Calculated properties

Within HSE06 hybrid DFT, MnH₂ (space group Fm3̄m) is found to have a magnetic moment of 1.0 μB per atom.
RhCo₃Ni₂Al₆ (space group I4/mmm) was studied in r2SCAN meta-GGA, where its magnetic moment equals 0.2 μB per atom.